compound	space group	system	functional	remark	result
ScBr3	-	Te substituting for Br in a sheet, 1 in 24	sX-LDA	-	VBM depth below vacuum 6.96 eV
YInGaN3	P21	-	DFT-PBEsol	doubtful	directionally averaged hole effective mass (harmonic mean) 2.352 m₀
Pt12 Sc1 Sn3	P4/mmm	-	DFT (r2SCAN)	-	density of states within about 0.4 eV of the Fermi energy 0.418 states/eV per atom
Ba1 La5 Sb6	C2/m	Zr at the La position (site 3 of 3), 1 in 15	hybrid DFT (HSE06)	-	density of states within about 0.4 eV of the Fermi energy 0.299 states/eV per atom
Al1 Mo1 Ti1 W1	F-43m	-	DFT (r2SCAN)	-	calculated energy band gap 0.00 eV
Cu1 Mg3 Si2 Y3	P-62m	(10-10) surface, 6.2 Å film	DFT (r2SCAN)	-	work function φ 3.06 eV
Hf1 Si1 Ta1	P4/nmm	-	DFT (r2SCAN)	-	cell parameter a 3.805 Å; c 7.339 Å; theoretical density 12.12 g/cm^3; avg. NN distance r_NN 2.718 Å; smallest interatomic separation 2.690 Å
Ag1 Cl5 K4	I4	(110) surface, 13.5 Å film	PBEsol+D3(BJ)	doubtful: it includes the strain energy of another functional's geometry	surface energy σ 0.45 J/m^2